Task: estimate the r²SCAN result for Na6LiScAl2Sn2O12 (space group C2/m).
Answer: volumetric mass density 4.33 g cm⁻³ and crystal binding energy relative to isolated atoms 4.89 eV atom⁻¹

Q: What does r²SCAN give for orthorhombic Cu2Mg2(SO4)3 (space group #60)?
A: The volumetric mass density is 3.30 g cm⁻³, the energy relative to the most stable decomposition products is 57 meV per atom and the crystal binding energy relative to isolated atoms is 4.53 eV atom⁻¹.

Q: What does r²SCAN+U give for monoclinic Co2Fe3(BO3)5 (space group #15)?
A: The volumetric mass density is 4.32 g cm⁻³ and the energy relative to the most stable decomposition products is 29 meV per atom.

Task: estimate the r²SCAN result for tetragonal Cs2Ni(CN)4 (space group #140).
Answer: volumetric mass density 3.07 g cm⁻³, energy relative to the most stable decomposition products 67 meV per atom and crystal binding energy relative to isolated atoms 5.25 eV atom⁻¹

Task: estimate the r²SCAN+U result for Cu2O (space group Aem2).
Answer: volumetric mass density 5.97 g cm⁻³ and energy relative to the most stable decomposition products 37 meV per atom
As measured, Cu2O (cubic, Pn-3m) has a density of 6 g/cm³ (298 K).

Q: What does r²SCAN+rVV10 give for orthorhombic CsAsO3 (space group #57)?
A: The volumetric mass density is 4.62 g cm⁻³, the energy relative to the most stable decomposition products is 21 meV per atom and the crystal binding energy relative to isolated atoms is 4.17 eV atom⁻¹.

Q: What does r²SCAN give for hexagonal ordered W0.5Mo0.5B2 (space group #187) (no spin)?
A: The volumetric mass density is 9.38 g cm⁻³, the crystal binding energy relative to isolated atoms is 6.75 eV atom⁻¹ and the DOS at the Fermi level is 0.119 per eV per atom.

Task: estimate the r²SCAN result for Na2Ba5Mg3H18 (space group R-3).
Answer: volumetric mass density 3.24 g cm⁻³, energy relative to the most stable decomposition products 50 meV per atom and crystal binding energy relative to isolated atoms 2.59 eV atom⁻¹

Q: What does r²SCAN+rVV10 give for monoclinic RbCa2Cl5 (space group #12)?
A: The volumetric mass density is 2.04 g cm⁻³, the energy relative to the most stable decomposition products is 79 meV per atom and the crystal binding energy relative to isolated atoms is 4.11 eV atom⁻¹.

Task: estimate the r²SCAN+rVV10 result for rhombohedral MgHfSe3 (space group #148).
Answer: volumetric mass density 6.17 g cm⁻³, energy relative to the most stable decomposition products 56 meV per atom and crystal binding energy relative to isolated atoms 4.78 eV atom⁻¹

Q: What does r²SCAN+rVV10 give for trigonal SrPbCdF6 (space group #164)?
A: The volumetric mass density is 6.30 g cm⁻³, the energy relative to the most stable decomposition products is 20 meV per atom and the crystal binding energy relative to isolated atoms is 4.41 eV atom⁻¹.

Q: What does r²SCAN+rVV10 give for monoclinic Rb2HfTe3 (space group #14)?
A: The volumetric mass density is 5.34 g cm⁻³, the energy relative to the most stable decomposition products is -24 meV per atom and the crystal binding energy relative to isolated atoms is 3.82 eV atom⁻¹.

Task: estimate the PBE0 result for triclinic MnAl30GeO48 (space group #1).
Answer: volumetric mass density 4.22 g cm⁻³ and energy relative to the most stable decomposition products 115 meV per atom

Q: What does r²SCAN+rVV10 give for rhombohedral ZnNiO3 (space group #148)?
A: The volumetric mass density is 6.14 g cm⁻³, the energy relative to the most stable decomposition products is 11 meV per atom and the crystal binding energy relative to isolated atoms is 4.26 eV atom⁻¹.

Task: estimate the r²SCAN+U result for triclinic Rb7Mo3O13 (space group #2).
Answer: volumetric mass density 3.72 g cm⁻³ and energy relative to the most stable decomposition products 38 meV per atom

Task: estimate the r²SCAN+U+rVV10 result for cubic Na4Fe3Ge3O12Cl (space group #218).
Answer: volumetric mass density 3.03 g cm⁻³ and energy relative to the most stable decomposition products 58 meV per atom